Calculated properties

crystal; space group; functional; result
NpIn2CdCl8; P2/m, no. 10; hybrid DFT (HSE06); calculated band gap 1.76 eV
NbZr2Ge; P4/mmm, no. 123; DFT (r2SCAN); "shear modulus 49.4 GPa; Young's modulus 131 GPa; Poisson ratio 0.33; density 7.46 g/cm³; hydrostatic bulk modulus 128 GPa; universal anisotropy index 0.47"
InPbTl2Br6; R3, no. 146; r2SCAN+rVV10 shifted to the HSE06 gap; "calculated onset above band gap 0.20 eV; onset of direct absorption at 10 per μm 0.65 eV; direct absorption at 589 nm 0.00 per μm; efficiency of an ideal solar cell 0.5 μm thick by direct absorption 6.2 %"
CuTeF6; C2/c; DFT (r2SCAN); elastic constant (C46) -2.7 GPa
Al2Cu3Zr; P6/mmm, no. 191; DFT (r2SCAN); "unscreened plasma energy of free electrons 4.23 eV; lowest plasmon 15.63 eV; plasmonic quality −ε1/ε2 at 633 nm 0.18; sunlight absorbed by an opaque piece 43 %; daylight through a 10 nm film 35 %; width of hyperbolic range 0.00 eV"
Sn2Ni2Y; I4/mmm, no. 139; DFT (r2SCAN); "interband ε2 (3 eV) 12; interband ε2 (5 eV) 11"
MoTlRbBr6; P-31c, no. 163; r2SCAN+U+rVV10 shifted to the HSE06 gap; "refractive index at long wavelengths 2.14; electronic permittivity 4.56; refractive index at 589 nm 2.17; birefringence at long wavelengths 0.213; birefringence at 589 nm 0.071; onset of direct absorption at 1 per μm 1.38 eV"
ThSiH; Cmcm; DFT (r2SCAN); "permittivity at 633 nm (ε1) -2.7; permittivity at 633 nm (ε2) 12"
PbFe2Se4O12; P1, no. 1; hybrid DFT (HSE06); sizes of the largest moments within atomic spheres (Fe) 4.05 μB
In2SrAs; Amm2, no. 38; r2SCAN+rVV10; formation energy -0.60 eV per atom
PdCrTe4; C2/m; r2SCAN+rVV10; "shear modulus 16.2 GPa; Young's modulus 43.4 GPa; Poisson ratio 0.34; density 7.26 g/cm³; hydrostatic bulk modulus 40.7 GPa; universal anisotropy index 1.8"
Ag2Cu9Ca; R-3m, no. 166; DFT (r2SCAN); "permittivity at 633 nm (ε1) -11; permittivity at 633 nm (ε2) 12"